{"formula": "orthorhombic KFeUS3", "sg": "#63", "xc": "r²SCAN", "mean atomic volume [A^3/atom]": 24.1}
{"formula": "tetragonal CeBiOS2", "sg": "#129", "xc": "r2SCAN+rVV10", "Bader volume averaged over Ce sites [Å³]": 18.2, "Bader volume averaged over Bi sites [Å³]": 22.8, "Bader volume averaged over O sites [Å³]": 11.9, "Bader volume averaged over S sites [Å³]": 27.8}
{"formula": "tetragonal MgIr2Ga2", "sg": "#127", "xc": "r²SCAN", "absorptive part ε2 of the interband dielectric function averaged from 800 to 2500 nm": 21}
{"formula": "tetragonal La2Pt3SnGe4", "sg": "#115", "xc": "r²SCAN", "calculated density [g/cc]": 10.3}